Simulation summary

A neutral Ta vacancy (site 1 of 3) in Ta3MoC2 (space group P3m1) (24-atom cell, from the pure elements) was studied in r2SCAN, where its formation energy equals 4.9 eV.

A neutral nickel monovacancy (6-fold site) in AlNiHf (space group P-62m) (27-atom supercell, referenced to the pure elements) was studied in r2SCAN, where its formation energy equals 1.7 eV.

Neutral antisite nickel on the gold sublattice in Au<sub>2</sub>Ni<sub>7</sub> (space group P-31m) (supercell of 27 atoms, under gold-rich conditions) was studied in mBEEF (remark: doubtful: it includes the strain energy of another functional's geometry), where its formation energy equals -1.2 eV.

Within PBEsol+D3, the neutral hydrogen interstitial in Al<sub>2</sub>Se<sub>3</sub> (space group P3m1) (supercell of 45 atoms, under selenium-rich conditions) (remark: doubtful: it includes the strain energy of another functional's geometry) is found to have a formation energy of 1.1 eV.

Within HSE06, neutral antisite indium on the gallium sublattice (site 1 of 2) in AlGaInSb<sub>3</sub> (space group Pm) (48-atom supercell, referenced to the pure elements) (remark: doubtful: it includes the strain energy of another functional's geometry) is found to have a formation energy of 0.0 eV.

A neutral tin monovacancy in SnIr<sub>2</sub>U<sub>2</sub> (space group P4/mbm) (30-atom supercell, referenced to the pure elements) was studied in HSE06 (remark: doubtful: it includes the strain energy of another functional's geometry), where its formation energy equals 2.8 eV.

Within PBEsol, a neutral native oxygen interstitial in InCu<sub>2</sub>ScO<sub>4</sub> (space group R-3m) (32-atom supercell, referenced to the pure elements) is found to have a formation energy of -0.5 eV.

A neutral P-on-As antisite (site 2 of 3) in Ga5Al2PAs6 (space group I-4m2) (28-atom cell, from the pure elements) was studied in r2SCAN, where its formation energy equals -0.1 eV.

A neutral Pd vacancy in La2Pt3PdSn2 (space group P3m1) (32-atom cell, from the pure elements) was studied in rSCAN (remark: doubtful: it includes the strain energy of another functional's geometry), where its formation energy equals 0.9 eV.

Neutral antisite gallium on the nickel sublattice (next to 6 Ga, 1 Ge and 6 Ni) in Ga<sub>3</sub>Ni<sub>4</sub>Ge (space group R3) (32-atom supercell, referenced to the pure elements) was studied in SOGGA (remark: doubtful: it includes the strain energy of another functional's geometry), where its formation energy equals 1.9 eV.

Neutral antisite cobalt on the gallium sublattice in GaCoRuTa (space group F-43m) (32-atom supercell, referenced to the pure elements) was studied in MS-PBEl (remark: doubtful: it includes the strain energy of another functional's geometry), where its formation energy equals 1.4 eV.

A neutral Pt-on-Sc antisite in Sc2CrPt9 (space group P4/mmm) (24-atom cell, from the pure elements) was studied in PBEsol, where its formation energy equals 4.3 eV.

Within r2SCAN, neutral antisite zinc on the molybdenum sublattice in ZnPd<sub>6</sub>Mo (space group P4/mmm) (32-atom supercell, referenced to the pure elements) is found to have a formation energy of -1.4 eV.

A neutral indium monovacancy in InIr<sub>2</sub>Sc (space group Fm-3m) (32-atom supercell, referenced to the pure elements) was studied in MACE-MPA-0 (machine-learned potential), where its formation energy equals 2.9 eV.

Within SevenNet-0 (machine-learned potential), neutral antisite aluminum on the antimony sublattice (site 2 of 2) in AlIn<sub>5</sub>P<sub>4</sub>Sb<sub>2</sub> (space group P3m1) (36-atom supercell, referenced to the pure elements) is found to have a formation energy of 0.9 eV.

A neutral calcium monovacancy in Ga<sub>4</sub>InZn<sub>3</sub>Ca<sub>2</sub> (space group P-4m2) (30-atom supercell, referenced to the pure elements) was studied in LDA (remark: doubtful: it includes the strain energy of another functional's geometry), where its formation energy equals 3.4 eV.